Calculated properties

At the HSEsol level, InGa2As3 (space group Imm2) shows a calculated bandgap energy of 1.07 eV.
According to vdW-DF-cx, a neutral Li interstitial in Ge3Si3N8 (space group P-6) (28-atom cell, from the pure elements) (remark: doubtful: it includes the strain energy of another functional's geometry) has a defect formation energy of 0.77 eV.
According to PBEsol, Mg10InAs (space group Amm2) has a density of electronic states g(E) within roughly 0.4 eV on either side of the Fermi level of 0.401 states/eV per atom.
According to PBEsol, a (100)-oriented surface of ordered W0.5Mo0.5GeSi (space group C2/m) (12.0 Å thick) has a calculated bandgap energy of 0.00 eV.
According to r2SCAN, ordered Mg0.25Zn0.75O (space group Cm) has a lattice constant a of 21.50 Å, a cell parameter along the b axis of 3.254 Å, a unit-cell parameter c of 5.612 Å, a volumetric mass density of 4.981 g/cc, an average nearest-neighbor distance ⟨d_NN⟩ of 1.969 Å and a lattice parameter β (conventional cell) of 105.1 degrees.
At the PBE level, a (11-20)-oriented surface of RuIr (space group P-6m2) (5.4 Å thick) shows a calculated bandgap energy of 0.00 eV.
At the PBEsol level, GaAlSe3 (space group Cm) shows an E_f of -0.62 eV per atom.
At the PBEsol level, ZrFe6Si6 (space group P6/mmm) (remark: not the ground state) shows a volumetric mass density of 6.292 g/cc, an average nearest-neighbor distance ⟨d_NN⟩ of 2.401 Å, a lattice constant a of 4.852 Å, a unit-cell parameter c of 7.700 Å and a mean interatomic distance between silicon and its 6 nearest neighbouring atoms of 2.423 Å.
According to PBEsol, a neutral Zn-site vacancy (V_{Zn}) in ordered Zn2Sn0.5Si0.5O4 (space group I-4) (28-atom simulation cell) has a calculated maximum bandgap in the neighbourhood of the Fermi energy of 1.795 eV and a calculated highest occupied to lowest unoccupied eigenvalue gap of 0.000 eV.
At the PBEsol level, a neutral Pt antisite on the Si site (Pt_{Si}) (4-fold site) in Pt2Si3 (space group P63/mmc) (30-atom simulation cell) shows an average nearest-neighbor outward relaxation at the defect site of 0.361 Å and a displacement d_max of the most displaced host atom of 0.473 Å.
At the WC level, ordered KI0.25Br0.5Cl0.25 (space group I4/mmm) (remark: doubtful: it includes the strain energy of another functional's geometry) shows an enthalpy of mixing ΔH_mix from the Im-3m end members K4Br3Cl and K4I3Cl of 11.02 meV per atom.
According to PBE, K5AuSb2 (space group R-3m) (remark: doubtful) has a reciprocal of the direction-averaged inverse hole effective mass of 0.876 m_e.
According to LDA, a free-standing 2D crystal of ordered W0.75Mo0.25S1.5Se0.5 (space group Cm) (2-layer) has a calculated direct band gap of 1.343 eV.
At the LDA level, neutral interstitial Ge (Ge_{i}) in Si3GeSn2 (space group P3m1) (relative to the pure elements, supercell of 24 atoms) (remark: doubtful: it includes the strain energy of another functional's geometry) shows a defect formation energy of 2.88 eV.
According to PBE+D3(BJ), a free-standing 2D crystal of HfNbSe4 (space group P2/m) (1 monolayer) has a density of electronic states g(E) within roughly 0.2 eV on either side of the Fermi level of 0.434 states/eV per atom.
At the r2SCAN level, a sheet of Zr2N2ClBr (space group R3m) (3 layers) (remark: doubtful) shows an ionisation energy of 6.85 eV.